{"compound": "baddeleyite-type HfO₂", "system": "Br replacing O (Br_O), charge +2, spin 1/2, on the O site with 3 Hf at a mean 2.08 Å, about C1 symmetry, nucleus: Hf with 7 O at 2.06 to 2.31 Å and 1 Br at 2.86 Å, 2.17 Å from the atom with the most spin", "method": "PBEsol on HSE06 geometries", "remark": "this charge is never the stable one", "Voronoi spin population of the atom [electrons]": -0.005}
{"compound": "amorphous In-Ga-Zn-O (In:Ga:Zn = 3:2:1)", "system": "In atom (bonded to 5 O; to 6 O without the defect; 2.37 Å from the defect) at an O vacancy (charge 0; the missing O was bonded to 2 In and 2 Ga; nearest metals Ga at 1.7 Å, Ga at 1.8 Å, In at 2.0 Å, In at 2.4 Å and In at 3.5 Å)", "method": "DFT (r2SCAN)", "remark": "such values missed their lab check, which had only other elements; a learned potential made the glass; includes a lasting rearrangement of the glass", "¹¹⁵In quadrupolar coupling constant C_Q [MHz]": -175, "ηQ": 0.56}
{"compound": "4H-SiC", "system": "defect pair of a Si-on-C antisite and Mg replacing Si (Si_C–Mg_Si), 4H polytype, charge +1, spin 1/2, on the hexagonal site of Si and the quasi-cubic site of C, about Cs symmetry", "method": "PBEsol on HSE06 geometries", "remark": "this charge is never the stable one", "spin population summed over all C atoms [electrons]": 0.44, "spin population summed over all Mg atoms [electrons]": 0.01, "spin population summed over all Si atoms [electrons]": 0.56}
{"compound": "a-InGaO (In:Ga = 1:5)", "system": "O atom (bonded to 3 Ga; to 1 In and 3 Ga without the defect; 3.65 Å from the defect) at an O vacancy (charge +2; the missing O was bonded to 3 Ga; nearest metals Ga at 1.4 Å, Ga at 2.2 Å, Ga at 2.4 Å, Ga at 3.4 Å and Ga at 3.5 Å)", "method": "DFT (r2SCAN)", "remark": "not checked against measurements; a learned potential made the glass; the structure isn't a minimum in HSE06; includes a lasting rearrangement of the glass; without the cell's charged background, about 0.2 eV higher per unit of positive charge; with the core hole its sign may differ", "initial-state O 1s core-level binding energy shift relative to the O average in the defect-free film [eV]": -0.32, "initial-state oxygen 1s core-electron binding energy minus that of the same atom without the defect [eV]": -0.44}
{"compound": "amorphous In-Ga-Zn-O (In:Ga:Zn = 2:1:2)", "system": "O atom (bonded to 2 Ga and 2 Zn at 1.91 to 2.25 Å), defect-free, quenched sample 6", "method": "DFT (r2SCAN)", "remark": "such values missed their lab check; a learned potential made the glass; the sign means little, as η is near 1", "electric quadrupole coupling constant C_Q of the O-17 nucleus [MHz]": 3.15, "ηQ": 0.92}
{"compound": "a-GaZnO (Ga:Zn = 1:1)", "system": "O atom (neighbours Ga at 1.83 Å (which has 4 O), Ga at 1.83 Å (4 O), Zn at 2.05 Å (5 O)), defect-free, quenched sample 1, 1 eV broadening, energy scale calibrated to ZnO's measured peak", "method": "r2SCAN with half a core hole", "remark": "such values missed their lab check; a learned potential made the glass", "oxygen K-edge photoabsorption onset (defined by σ reaching 0.25 Mb) [eV]": 532.71, "spectral centroid Ec of the oxygen K-edge absorption in the range 528 to 548 eV [eV]": 539.15, "position of the 1st of 3 absorption peaks at the O K edge [eV]": 535.7, "O K-edge XAS peak position (peak 2 of 3) [eV]": 537.7, "energy of the 3rd of 3 peaks in the O K-edge XAS spectrum [eV]": 540.9}
{"compound": "an O vacancy near the interface of amorphous Al2O3 on bixbyite In2O3(001)", "system": "1.1 Å into the amorphous Al2O3 from interface 2, at a site bonded to 3 Al + 1 In", "method": "HISS", "remark": "one site in one model; one charge is only metastable; a charge may be bound only by the small cell; the same calculation in HSE06 missed its lab check", "E(+1/0) − EV in bixbyite In₂O₃ [eV]": 3.96}
{"compound": "fluorinated (111) surface of cubic bixbyite Y₂O₃, 3.1 F atoms/nm²", "system": "reaction Y* + 3 F* + 3 CH3OH(g) → Y vacancy + Y(OCH3)3(g) + 3 HF(g) at a top Y atom (originally bonded to 3 O and 3 F), 1.94 nm² cell", "method": "r2SCAN+rVV10", "remark": "this method missed its lab check on which materials etch", "overall reaction energy, normalized per atom removed [eV]": 10.51}
{"compound": "α-cristobalite SiO2(101) with 4.9 single silanols per nm²", "system": "band of the O-H stretch of weakly hydrogen-bonded OH bonded to Si (the higher in wavenumber of 2 such; 3 modes per cell) at the reacting site before the step O-H* + HfI4 → O-HfI3* + HI, 1.6 nm² cell", "method": "r2SCAN+rVV10", "mean length of the bonds involved in the stretch [Å]": 0.964, "longitudinal Cartesian force constant between the bonded atoms [eV/Å²]": 48.9, "H···O H-bond distance [Å]": 2.55}
{"compound": "diamond-cubic Ge", "space_group": "#227", "system": "defect pair of Li at an interstitial site and a substitutional In impurity (Liᵢ–In_Ge), at the measured lattice, charge 0, atom: In with 4 Ge at 2.51 to 2.60 Å and 1 Li at 2.59 Å, part of the defect", "method": "HSE06 ΔSCF on r2SCAN geometries", "remark": "such values missed their lab check, which had only other elements; one k-point can split like atoms by about 0.3 eV", "In 3d core-level binding energy shift relative to substitutional In on the Ge site in charge state -1 [eV]": 0.44}
{"compound": "an extra Zr atom in amorphous Ni55W45", "system": "relaxed from the largest voids, mean over sites", "method": "PBEsol on r2SCAN geometries", "remark": "the same calculation in r2SCAN missed its lab check; a learned potential made the glass; other atoms move most in some hops; single hops understate the barrier to diffusion", "minimum single-hop barrier [eV]": 2.81}
{"compound": "amorphous In-Ga-Zn-O (In:Ga:Zn = 2:3:1)", "system": "O atom (bonded to 1 In and 2 Ga; 3.31 Å from the defect) at interstitial H (charge +1; as a hydroxyl; nearest metals Ga at 2.5 Å, In at 2.6 Å, Zn at 2.7 Å, In at 2.8 Å and Ga at 2.8 Å)", "method": "HSE06 on r2SCAN geometries", "remark": "such values missed their lab check; a learned potential made the glass; the sign means little, as η is near 1", "electric quadrupole coupling constant C_Q of the O-17 nucleus [MHz]": -5.53}
{"compound": "single Zn adatom on Si(100)-(2×1), with one OH and one H on each dimer, and every OH on the same side of the row", "method": "rev-vdW-DF2", "remark": "the same calculation in r2SCAN+rVV10 missed its lab check on metal adatoms; the adatom is only metastable, as it can react with the surface", "adsorption energy referenced to the isolated gas-phase atom (negative if bound) [eV]": -0.177}
{"compound": "SiHF(SiH₃)₂ + HOCl → HCl + SiHF(SiH₃)(OSiH₃) (in water)", "system": "undissociated molecules at 1 mol/L in pure water, no explicit solvent", "method": "ωB97M-V/C-PCM//B3LYP-D4", "remark": "checked against only a few measurements", "G(products) − G(reactants) at 25 °C [kJ/mol]": -447.8}
{"compound": "O-vacancy–2H complex near the interface of an orthorhombic Hf₀.₅Zr₀.₅O₂(100) layer on amorphous SiO₂", "system": "5.7 Å into the amorphous SiO2 from interface 1", "method": "HISS", "remark": "one site in one model; one charge is only metastable; includes a wider rearrangement of the stack; the same calculation in HSE06 missed its lab check", "ε(+2/+1) − E_VBM (orthorhombic Hf₀.₅Zr₀.₅O₂) [eV]": 6.46}
{"compound": "GaInS₂Se monolayer (α-In₂Se₃ type, S-Ga-Se-In-S bottom to top)", "system": "the polar form is the one with its fourfold metal below, in a form with the polarity reversed, on its own relaxed lattice", "method": "r2SCAN+rVV10", "remark": "not checked against measurements", "energy relative to the polar phase [meV per 5-atom cell]": 409.77}
{"compound": "CdTe", "space_group": "#216", "system": "sodium interstitial at the Te-core 30-degree Shockley partial, Burgers vector 1/6⟨112⟩, line along ⟨110⟩, glide plane (111), lowest core structure found, one defect per 18.5 Å of line", "method": "DFT (r2SCAN)", "remark": "this method missed its lab check in Si; includes the potential of a charged line, which depends on the cell", "binding energy to the dislocation in charge state +1 (positive = attractive) [eV]": 0.79}
{"compound": "HfZrO₄", "space_group": "#7", "system": "defect pair of Y replacing Zr and C replacing O (Y_Zr–C_O), polar orthorhombic phase, Hf and Zr in alternate (001) planes, charge +2, spin 1/2, on the O site with 2 Hf and 2 Zr at a mean 2.19 Å, about C1 symmetry, nucleus: Y with 7 O at 2.11 to 2.82 Å, part of the defect, 3.3 Å from the atom with the most spin", "method": "r2SCAN on HSE06 geometries", "remark": "the isotropic part lacks core polarization", "⁸⁹Y isotropic hyperfine coupling constant [MHz]": 0.43, "A_dip(⁸⁹Y) (A∥ = A_iso + 2A_dip) [MHz]": -0.06}
{"compound": "tetragonal SrTiO3", "space_group": "I4/mcm", "system": "Ru on Ti's site, charge -1, spin 1/2, about C4h symmetry, nucleus: Ru with 6 O at 1.99 to 2.03 Å, part of the defect and with the most spin", "method": "PBEsol on HSE06 geometries", "remark": "not checked against measurements; some of the distortion may be the host's own", "e²Qq/h for ¹⁰¹Ru [MHz]": -124}
{"compound": "N on Si's site near the interface of pseudomorphic Si0.75Ge0.25 on Si(001)", "system": "3.1 Å into the Si0.75Ge0.25 from interface 1, at a site bonded to 4 Si", "method": "DFT (r2SCAN)", "remark": "one site in one model; one charge is only metastable; the same calculation in HSE06 missed its lab check", "ε(+1/0) − E_VBM, Si₀.₇₅Ge₀.₂₅ [eV]": -0.16}
{"compound": "adsorbate-free β-Si₃N₄(0001)", "system": "Cl atom (bonded to Cl) of intact adsorbed Cl2, coverage 0.67 per nm²", "method": "r2SCAN ΔSCF on r2SCAN+rVV10 geometries", "remark": "not checked against measurements; the surface is metastable, as it has a lower form; at best metastable, as a reacted form is lower; less sure, as electrons probably drifted into a level that the hole pulls down", "Cl 2p3/2 core-level shift (CLS) from Cl bonded to Cl in the free Cl₂ molecule [eV]": -3.53, "final-state effect on the chlorine 2p3/2 core-level shift from chlorine bonded to another Cl atom in an isolated Cl₂ molecule [eV]": -2.82}
{"compound": "the reaction RhF6* → RhF5* + F* on Rh(111) precovered with 15.9 Zn per nm²", "system": "1.01 nm² cell", "method": "RPBE//rev-vdW-DF2", "remark": "further bonds break past the saddle", "Ea,app (from the gas-phase reactant) [eV]": -3.65}
{"compound": "clean β2(2×4)-reconstructed InAs(001)", "system": "reaction AsH2C(CH3)3(g) → AsHC(CH3)3* + H* (dissociative adsorption; AsHC(CH3)3 goes to the In atom and H to the As atom) at a threefold atom at the trench's edge and the dimer atom that it bears (bare In and bare As), 2.96 nm² cell", "method": "r2SCAN+rVV10", "transition-state interatomic distance of the As–In bond made in the reaction [Å]": 2.65, "transition-state interatomic distance of the H–As bond made in the reaction [Å]": 1.86, "R(As-H) in the transition-state geometry, bond broken [Å]": 1.80, "lower bound on the size of the imaginary frequency along the reaction coordinate at the TS [1/cm]": 703}
{"compound": "reaction IrCp(CO)2* → IrCp(CO)* + CO* on Ir(111) precovered with 5.6 CO per nm²", "system": "1.61 nm² cell", "method": "rev-vdW-DF2", "remark": "this method missed its lab check on clean surfaces' barriers", "Ea,app (from the gas-phase reactant) [eV]": -2.28}